[r²SCAN+rVV10] Rb4Sr2TiAs4 (No. 9): atomic volume = 33.6 Å3/atom